Calculated properties

compound	space group	system	method	result	measured
Co3NiSi8	P4/mmm	As substituting for Si (next to 2 Co and 2 Ni), 1 in 32	HSE12	N(E) within ~0.4 eV of E_F 0.185 states/eV per atom	-
trigonal AlWNbC	P3̄m1	-	HISS+SOC	N(E) within ~0.4 eV of E_F 0.325 states/eV per atom	-
tetragonal Zn₂Pt₂La	I4/mmm	-	HSE06	N(E) within ~0.4 eV of E_F 0.372 states/eV per atom	-
tetragonal Ru₂ZrSi₂	I4/mmm	neutral vacant Ru site, 25-atom simulation cell	r2SCAN+D3(BJ)-ATM	N(E) within ~0.4 eV of E_F 0.419 states/eV per atom	-
orthorhombic Sc₄AsSeS₂	Cmmm	-	LDA	N(E) within ~0.4 eV of E_F 0.506 states/eV per atom	-
L12 Pd₃Fe	Pm3̄m	-	WC	N(E) within ~0.4 eV of E_F 0.990 states/eV per atom; spin polarization near E_F -49.93 %; maximum spin magnetic moment on a single atom 3.328 μ_B	ordered moment = 2.7 μB (Cu3Au type, for Fe)
Mg4AuCu	I422	Mn substituting for Cu, 1 in 4	LDA	N(E) within ~0.4 eV of E_F 0.446 states/eV per atom; spin polarization near E_F -16.47 %; maximum spin magnetic moment on a single atom 3.143 μ_B	-
monoclinic NiNbHfGe₂	C2/m	-	r2SCAN+SOC	N(E) within ~0.4 eV of E_F 0.478 states/eV per atom	-